Task: estimate the BEEF-vdW result for the (010) surface of Sc6NiGa5 [Cmmm] (6.9 Å film) (remark: doubtful: the result may have an error that comes from the set-up or the analysis).
Answer: work function Φ 4.31 eV

Q: What does DFT-PBEsol give for the (101) face of tetragonal EuFe2Si2 [No. 139] (3.6 Å thick film)?
A: The work function Φ is 4.75 eV.

Task: estimate the DFT (r2SCAN) result for the (311) face of L12 ScRh3 (3.5 Å thick film).
Answer: work function Φ 4.00 eV

Q: What does HISS give for a two-dimensional crystal of monoclinic TaMoS3Se [No. 8] (1-layer-thick film) (remark: doubtful)?
A: The work function Φ is 6.12 eV.

Q: What does HISS give for a (100)-oriented film of SrLa4Pt4 (≈10-Å-thick layer with the outermost La substituted by Y, indices in the ordered crystal's lattice basis)?
A: The work function Φ is 3.09 eV.

Task: estimate the DFT (r2SCAN) result for a (11-20)-oriented film of SrAu2AgAl2 (approximately 9 Å thick, with Mg on the outermost Ag sites).
Answer: work function Φ 3.85 eV

Task: estimate the DFT-PBEsol result for the (10-10) face of hexagonal PdNiSn [No. 189] (6.1 Å thick film).
Answer: work function Φ 4.69 eV

Task: estimate the r2SCAN+SOC result for the (010) face of orthorhombic Sc4ZrN5 [No. 71] (8.9 Å thick film).
Answer: work function Φ 2.34 eV

Task: estimate the DFT-PBEsol result for the (100) face of monoclinic Co4Ni [No. 12] (10.6 Å thick film).
Answer: work function Φ 4.63 eV

Q: What does DFT-PBEsol give for a (10-10)-oriented film of Y6MnSn2 (≈14-Å-thick layer with the outermost Sn substituted by Ge, indices in the ordered crystal's lattice basis)?
A: The work function Φ is 2.88 eV.

Task: estimate the DFT-PBEsol result for the (110) face of cubic NbCoNiAl [No. 216] (4.2 Å thick film).
Answer: work function Φ 4.50 eV

Q: What does DFT (r2SCAN) give for the (100) face of monoclinic Pt2Ni5 [No. 12] (4.0 Å thick film)?
A: The work function Φ is 4.79 eV.

Q: What does DFT (r2SCAN) give for the (010) face of monoclinic HfTiMo2N4 [No. 12] (5.8 Å thick film)?
A: The work function Φ is 2.99 eV.

Q: What does hybrid DFT (HSE06) give for the (001) surface of CaIrInGa2Al [Pmma] (21.3 Å film)?
A: The work function Φ is 3.19 eV.

Task: estimate the HSE12s result for the (010) face of monoclinic Ti2Nb2In [No. 12] (11.1 Å thick film).
Answer: work function Φ 4.10 eV

Task: estimate the DFT-PBEsol result for the (110) face of tetragonal CdSn3Se4 [No. 123] (14.7 Å thick film).
Answer: work function Φ 4.10 eV

Task: estimate the r2SCAN+D3(BJ) result for a two-dimensional crystal of monoclinic Ga4S3Te3 [No. 8] (1-layer-thick film).
Answer: work function Φ 4.97 eV

Task: estimate the r2SCAN+SOC result for the (11-20) face of trigonal Hf3TiP4 [No. 156] (9.0 Å thick film).
Answer: work function Φ 4.02 eV

Q: What does DFT (r2SCAN) give for the (010) face of orthorhombic Cu2HgSnS4 [No. 31] (13.4 Å thick film)?
A: The work function Φ is 5.31 eV.

Task: estimate the DFT (r2SCAN) result for the (110) face of tetragonal Hf4C3N [No. 123] (4.6 Å thick film) (remark: doubtful).
Answer: work function Φ 2.68 eV

Q: What does DFT-PBEsol give for the (101) face of tetragonal BaMgCu [No. 129] (7.8 Å thick film)?
A: The work function Φ is 3.32 eV.

Q: What does optB88-vdW give for the (10-10) face of hexagonal Sc2Ni3Zn [No. 194] (4.3 Å thick film)?
A: The work function Φ is 2.95 eV.

Task: estimate the DFT (r2SCAN) result for the (100) face of tetragonal HfNb4N5 [No. 87] (7.0 Å thick film).
Answer: work function Φ 3.11 eV

Task: estimate the WC result for the (010) face of orthorhombic Au2Cu [No. 62] (8.0 Å thick film) (remark: doubtful: the k-mesh, or the interpolation on it, may be too coarse).
Answer: work function Φ 4.88 eV

Task: estimate the hybrid DFT (HSE06) result for the (110) face of tetragonal Ti2MoAl [No. 123] (6.8 Å thick film).
Answer: work function Φ 4.62 eV

Task: estimate the hybrid DFT (HSE06) result for the (0001) face of hexagonal TaCo3 [No. 194] (8.2 Å thick film).
Answer: work function Φ 4.69 eV

Q: What does DFT-PBEsol give for the (100) face of tetragonal Pt2ZnGa2 [No. 127] (6.9 Å thick film)?
A: The work function Φ is 4.76 eV.

Task: estimate the hybrid DFT (HSE06) result for the (110) face of tetragonal TiNb2CN2 [No. 139] (4.3 Å thick film).
Answer: work function Φ 2.87 eV

Task: estimate the DFT-PBEsol result for the (001) face of orthorhombic SrLaAu3 [No. 63] (9.1 Å thick film).
Answer: work function Φ 3.29 eV

Q: What does DFT-PBEsol give for the (100) surface of Ti3TaW4 [Cmm2] (7.9 Å film)?
A: The work function Φ is 3.92 eV.

Q: What does DFT-PBEsol give for a (001) film of BaSr (about 10 Å thick, with Ca for the outermost Sr)?
A: The work function Φ is 2.49 eV.

Task: estimate the DFT-PBEsol result for the (11-20) face of trigonal U2SbN2 [No. 164] (5.7 Å thick film).
Answer: work function Φ 3.33 eV